r²SCAN predicts that CaAu6In in Pm-3 has an unscreened intraband plasma energy of 5.60 eV, a lowest plasmon excitation energy of 9.54 eV, a −ε$_1$/ε$_2$ at 633 nm of 0.74, an opaque-surface solar absorptance α$_{sol}$ of 33 %, a light transmittance τ$_v$ of a 10 nm layer of 34 % and a mean interband ε″ (800–2500 nm) of 40.
r²SCAN gives U$_3$Si$_2$C$_2$ in I4/mmm an unscreened intraband plasma energy of 2.37 eV, a smallest principal Drude plasma energy ħω_p of 1.37 eV, a lowest plasmon excitation energy of 16.55 eV, an opaque-surface solar absorptance α$_{sol}$ of 46 %, a light transmittance τ$_v$ of a 10 nm layer of 21 % and a spectral extent of optical hyperbolicity of 0.00 eV.
r²SCAN gives PtAgZn$_2$ in P4/mmm an unscreened intraband plasma energy of 7.34 eV, a smallest principal Drude plasma energy ħω_p of 6.65 eV, a −ε$_1$/ε$_2$ at 633 nm of 0.97, an opaque-surface solar absorptance α$_{sol}$ of 31 %, a light transmittance τ$_v$ of a 10 nm layer of 41 % and a spectral extent of optical hyperbolicity of 0.00 eV.
r²SCAN gives Ti$_4$Ga$_5$Al in P4/m an unscreened intraband plasma energy of 3.65 eV, a smallest principal Drude plasma energy ħω_p of 3.07 eV, a lowest plasmon excitation energy of 16.24 eV, an opaque-surface solar absorptance α$_{sol}$ of 46 %, a light transmittance τ$_v$ of a 10 nm layer of 23 % and a spectral extent of optical hyperbolicity of 0.00 eV.
r²SCAN predicts that Pd$_2$SnSb in P$\bar{6}$m2 has an unscreened intraband plasma energy of 6.40 eV, a smallest principal Drude plasma energy ħω_p of 5.75 eV, a lowest plasmon excitation energy of 14.99 eV, a −ε$_1$/ε$_2$ at 633 nm of 0.68, an opaque-surface solar absorptance α$_{sol}$ of 32 % and a light transmittance τ$_v$ of a 10 nm layer of 28 %.
r²SCAN+rVV10 gives Ba$_3$In$_8$Bi$_3$ in Immm an unscreened intraband plasma energy of 3.49 eV, a smallest principal Drude plasma energy ħω_p of 2.28 eV, a lowest plasmon excitation energy of 10.61 eV, a −ε$_1$/ε$_2$ at 633 nm of 0.39, an opaque-surface solar absorptance α$_{sol}$ of 35 % and a light transmittance τ$_v$ of a 10 nm layer of 22 %.
r²SCAN gives YAu$_2$ZnAl in I$\bar{4}$m2 an unscreened intraband plasma energy of 6.46 eV, a smallest principal Drude plasma energy ħω_p of 5.43 eV, a lowest plasmon excitation energy of 12.29 eV, a −ε$_1$/ε$_2$ at 633 nm of 1.3, an opaque-surface solar absorptance α$_{sol}$ of 31 % and a light transmittance τ$_v$ of a 10 nm layer of 43 %.
r²SCAN gives Ti$_5$VC$_5$ in C2/m an unscreened intraband plasma energy of 3.26 eV, a smallest principal Drude plasma energy ħω_p of 3.19 eV, a lowest plasmon excitation energy of 12.24 eV, an opaque-surface solar absorptance α$_{sol}$ of 48 %, a light transmittance τ$_v$ of a 10 nm layer of 27 % and a spectral extent of optical hyperbolicity of 0.00 eV.